Simulation summary

When N4 Sc3 Zr2 [No. 166] is calculated with PET-OMAD-S (machine-learned potential), the volume per atom is 12.8 Å³ per atom.
We ran r²SCAN on La6IrO12 [R-3] (+1% biaxial strain in the (0001) plane) and found that its volume per atom is 16.2 Å³ per atom.